crystal, case, theory, remark, "average E_seg per solute atom with respect to the preferred site in bulk Cu, negative if bound [eV]"
N-decorated asymmetric Σ75 (3 -4 0)/(2 -11 10) GB (52.2°) in fcc Cu, "lowest-energy configuration found, 2.09 solute atoms/nm²", DFT-PBEsol, not checked against measurements, -0.78